{"compound": "SrF2", "space_group": "P-62m", "system": "on the lattice of BaF2", "method": "GGA-PBEsol", "calculated minimum direct energy gap [eV]": 5.883}
{"compound": "hexagonal RbKNaP", "space_group": "No. 186", "method": "r2SCAN0", "calculated minimum direct energy gap [eV]": 1.732}
{"compound": "monoclinic Sc2SiGeO7", "space_group": "No. 8", "system": "-0.75% biaxial strain in the (001) plane", "method": "HSE", "calculated minimum direct energy gap [eV]": 6.665}
{"compound": "trigonal RbScS2", "space_group": "No. 164", "method": "HLE16", "calculated minimum direct energy gap [eV]": 2.407}
{"compound": "KNaS", "space_group": "P63/mmc", "method": "HSE", "calculated minimum direct energy gap [eV]": 3.284}
{"compound": "trigonal carborundum", "space_group": "No. 156", "system": "+3% biaxial strain in the (11-20) plane", "method": "r2SCAN+D3(BJ)-ATM", "calculated minimum direct energy gap [eV]": 3.065, "expt.": "unstrained SiC (3C, F-43m): smallest direct gap = 6.0 eV (298 K)"}
{"compound": "cubic RbLi2As", "space_group": "No. 225", "method": "HSE", "calculated minimum direct energy gap [eV]": 2.107, "hole eff. mass (directional harmonic avg.) [mₑ]": 0.280}
{"compound": "InBN2", "space_group": "P-4m2", "system": "+3% uniaxial strain along [001], other dimensions held", "method": "HSE", "calculated minimum direct energy gap [eV]": 1.691}